Simulation summary

formula	space group	system	theory	remark	result
Ge3Si13	P1	neutral Si vacancy (site 2 of 7), 32-atom cell	HSE06	-	calculated gap between filled and empty levels 0.000 eV
ordered In$_{0.4}$Al$_{0.6}$As	Cm	(010) surface plane, 8.3 Å thin film	HISS	-	calculated smallest direct gap 2.315 eV
WAl	P4/nmm	-	SOGGA	-	energy of formation -0.09 eV per atom
KErTe2	R-3m	(11-20) surface, 4.4 Å film	PBEsol	-	net moment 0.74 μB per atom
Cu$_{2}$HgSiS$_{4}$	I-42m	-	r2SCAN	-	lowest optical phonon at the zone centre (negative if imaginary) 44.76 cm⁻¹
Fe$_{4}$CoPt$_{3}$	I4/mmm	-	PBEsol	without LO-TO splitting	top optical phonon 262 cm⁻¹
hP12-WB$_{2}$	-	$\mathrm{Ge_{W}}$ defect, 1 of 16 replaced	HSE06	-	substitution energy 4.72 eV
NbPd$_{5}$Zn	P4/mmm	$\mathrm{v_{Zn}}^{×}$ defect, vs. pure elements, 28 atoms/cell	r2SCAN	-	defect formation energy 2.54 eV
VRh	P4/mmm	(101) surface, 4.3 Å film	r²SCAN+rVV10	doubtful: it includes the strain energy of another functional's geometry	surface energy 2.64 J/m²
CaSc$_{4}$Zn$_{5}$	P4/mmm	(110) surface plane, 7.1 Å thin film	LDA	doubtful: it includes the strain energy of another functional's geometry	surface energy 1.34 J/m²
Y6ZnTe3S2	C2/m	I substituting for Te (site 1 of 2), 1 in 9	PET-OMat-S (machine-learned potential)	-	substitution energy 0.92 eV
Ca2IrAgC	P4/mmm	neutral Xe interstitial, 30-atom cell	r2SCAN	-	largest shift of a host atom 0.962 Å
TiZrTaSe$_{6}$	-	$\mathrm{Co_{Ti}}$ defect in a sheet, 1 of 4 replaced	optPBE-vdW	-	work function 5.26 eV
CaTlI3	P21/m	sheet, 2 layers	HSE06	-	calculated band gap 4.00 eV
CrB-type YGe	Cmcm	-	PBEsol	-	energy of formation -0.98 eV per atom
CoPdP	P4/nmm	(100) surface plane, 8.9 Å thin film	r2SCAN	-	surface energy 1.78 J/m²
MgHfNiZn	F-43m	Cd substituting for Mg, 1 in 8	r²SCAN+SOC	-	substitution energy 0.25 eV
NbTi$_{3}$O$_{8}$	Cm	$\mathrm{v_{O}}^{×}$ defect (site 6 of 8), vs. pure elements, 36 atoms/cell	BEEF-vdW	doubtful: it includes the strain energy of another functional's geometry	defect formation energy 5.14 eV
CoCu	P4/nmm	-	PBEsol	-	volume 10.9 Å³ per atom
ScTi$_{2}$Zn$_{6}$	P6/mmm	-	PBEsol+DMFT	-	largest lasting moment of a d shell in the paramagnet 0.526 μB; largest instantaneous moment of a d shell 1.818 μB; mass enhancement of the quasiparticles 1.345
Hf3TiS4Se4	-	Y substituting for Hf (site 2 of 3) in a sheet, 1 in 9	HSE06	doubtful	work function 6.56 eV
W$_{4}$Mo$_{3}$CrC$_{8}$	Amm2	$\mathrm{v_{Mo}}^{×}$ defect (site 3 of 3), periodic cell with 32 atoms	MN15-L	-	density of states within about 0.4 eV of the Fermi level 0.284 states/eV per atom
ordered Zr$_{0.5}$Ti$_{0.5}$Si$_{0.5}$Ge$_{0.5}$	Pm	(010) surface plane, 16.6 Å thin film	PBEsol	-	surface energy 1.86 J/m²
Mg$_{2}$Au$_{3}$Bi	P4/mmm	(101) surface plane, 15.8 Å thin film	OFR2	-	work function 3.86 eV
K$_{4}$LiAg$_{3}$Ti$_{2}$S$_{8}$	P1	-	r2SCAN	-	onset of strong absorption (10 per μm) 2.280 eV; reflectance at 589 nm 20.41 %; refractive index at 589 nm 2.605; extinction coefficient at 589 nm 0.310; refractive index at 193 nm 1.841; extinction coefficient at 193 nm 1.111
Zr$_{4}$NiGe	I422	-	PBEsol	without LO-TO splitting	top optical phonon 255 cm⁻¹
IrNiCu$_{2}$Ag$_{3}$	Cm	-	HSE06	-	volume 14.4 Å³ per atom
NbMo$_{3}$S$_{4}$Se$_{4}$	Pmm2	$\mathrm{Br_{S}}$ defect (next to 3 Mo), 1 of 16 replaced	r²SCAN+D3(BJ)	-	substitution energy 0.58 eV
Sc$_{4}$RuCo$_{3}$	P4/mmm	$\mathrm{Ta_{Sc}}$ defect (next to 8 Co), 1 of 16 replaced	PBEsol	doubtful	net spin moment of the cell 0.914 μB
CaPb$_{2}$Te$_{3}$	Immm	-	vdW-DF3-opt1	-	mean electron mass 0.16 electron masses
AlSnO$_{3}$	P-31m	(10-10) surface plane, 8.6 Å thin film	r2SCAN	-	electron affinity 4.73 eV
WAl12	Im-3	Zn substituting for Al, 1 in 24	PET-OMat-S (machine-learned potential)	-	substitution energy 0.32 eV